Calculated properties

formula	symmetry	system	theory	longest distance from Mg to its first shell of neighbours [Å]	mean transverse strain [%]
Na4Mg2SeS3	Fmm2	+4.5% uniaxial strain along [010]	GGA-PBEsol	2.692	-1.323